Simulation summary

a freestanding rutile-type TiO2 (P42/mnm) nanosheet with (101) faces and a thickness of 6 cation layers (2×1 in-plane cell, uptake of 5 HF per face per 50 Å²) was studied in PBEsol on r2SCAN+rVV10 geometries (remark: not checked against measurements; these methods wrongly put other TiO2 phases below rutile), where its formation energy from bulk rutile (P42/mnm) and free HF molecules at 0 K equals -284.3 meV per cation.